Calculated properties

Compound	Case	Theory	Remark	WBI(Sn–I)	Lowest Wiberg index between tin and an aqua ligand	WBI_max(Sn–OH₂)
[SnI(H2O)5]+ in water	pentagonal pyramidal, singlet	ωB97M-V/SMD//B3LYP-D4 with no outer waters	a structure keeps a stray imaginary mode	0.79	0.15	0.22